Simulation summary

Crystal, Symmetry, Case, Functional, Work function [eV]
PtCu2(0 1 0) surface, "P21/m, No. 11", 5.4 Å slab, r²SCAN, 4.82